Lu2InF7 (#65) / SevenNet-0 (machine-learned potential) / shear modulus (Hill average) 29.69 GPa / Young's modulus (Hill average) 78.60 GPa / highest zone-centre vibration of the computed cell 493.4 cm⁻¹ / Poisson's ratio (Hill average) 0.324 / longitudinal speed of sound in a polycrystal 4.369 km/s / transverse speed of sound in a polycrystal 2.231 km/s
Pt3Ni2 (#12), in the Rh3Ni2 lattice / r2SCAN (remark: without LO-TO splitting) / top optical phonon 265 cm⁻¹
CsRbNaP (#186) / LDA / energy of formation -0.3 eV per atom
ZnN6 (#5) / PBEsol / lowest optical phonon at the zone centre (negative if imaginary) 54.28 cm⁻¹ / mean electronic relative permittivity 3.071 / long-wavelength refractive index (mean over directions) 1.752
Cu2In4SbAsTe4 (#21) / PET-MAD-S 1.6 (machine-learned potential) / bulk modulus 48 GPa
Ti2Au2C (#166) / PBEsol / density of states within about 0.2 eV of the Fermi level 0.469 states/eV per atom / shear modulus (Hill average) 66.81 GPa / Young's modulus (Hill average) 177.1 GPa / elastic constant C11 251.3 GPa / elastic constant C12 114.2 GPa / elastic constant C13 126.0 GPa
Sc2HfSe4 (#65), in the Sc2HfS4 lattice / r2SCAN / mean distance to the nearest neighbour 2.589 Å / mean distance from the Se site to its first shell of neighbours 2.613 Å
Sc2HfRu3Si3 (Amm2) / r2SCAN / resistivity at 300 K 55 μΩ cm
Cu4As (I4/m), -2.4% uniaxial strain along [110] / PBEsol / density of states within about 0.2 eV of the Fermi level 0.292 states/eV per atom / energy relative to the unstrained cell 2.146 meV/atom / uniaxial stress, positive in tension -2.293 GPa
Ti2IrGe5 (#21) / PET-OMat-S (machine-learned potential) (remark: without LO-TO splitting) / top optical phonon 274 cm⁻¹
PtIrCu2 (#225), in the PtAgCu2 lattice / WC / density of states within about 0.2 eV of the Fermi level 1.775 states/eV per atom / mean Fermi velocity 2.325 10⁵ m/s / largest spin moment on one atom 0.000 μB
CaLuRh2 (#123) / r2SCAN / energy of formation -0.7 eV per atom